{"formula": "Pb2Sn4Se5Te", "sg": "P3m1", "xc": "DFT (r2SCAN)", "remark": "doubtful: the gap is so narrow that the bands may be inverted", "hole effective mass (harmonic mean over directions) [m_e]": 0.147}
{"formula": "Fe3Pt2Pd", "sg": "P4/mmm", "case": "spins parallel", "xc": "WC", "N(E) within ~0.4 eV of EF [states/eV per atom]": 0.728, "spin polarisation of the electronic states near the Fermi level [%]": -41.28, "largest on-site spin moment [Bohr magnetons]": 2.944}
{"formula": "Y4Au4SiGe3", "sg": "Cm", "case": "+2.4% biaxial strain in (010), no Poisson relaxation", "xc": "HISS", "N(E) within ~0.4 eV of EF [states/eV per atom]": 0.319}
{"formula": "BiSb3S2Se2Te2", "sg": "Pm", "case": "ε_[100] = -3.6%, uniaxial", "xc": "r²SCAN+D3(BJ)", "E_strain [meV per atom]": 7.587, "uniaxial normal stress (compression negative) [GPa]": -2.274}
{"formula": "NpNi2Ge2", "sg": "P4/mmm", "case": "ε_[001] = +1.5%, uniaxial", "xc": "hybrid DFT (HSE06)", "remark": "doubtful: the result may owe much to the strain of another method's geometry", "N(E) within ~0.4 eV of EF [states/eV per atom]": 0.646}
{"formula": "Pb2Si2CGe3", "sg": "Cmm2", "xc": "SOGGA", "enthalpy of formation [eV atom⁻¹]": 0.5}
{"formula": "SrCaAu2Ga2", "sg": "P-3m1", "case": "ε = -3% along [0001], all other strain components zero", "xc": "hybrid DFT (HSE06)", "remark": "doubtful: the k-mesh, or the interpolation on it, may be too coarse", "N(E) within ~0.2 eV of EF [states/eV per atom]": 0.379}
{"formula": "V2Pd", "sg": "Cmmm", "xc": "PET-OMAD-S (machine-learned potential)", "enthalpy of formation [eV atom⁻¹]": -0.1}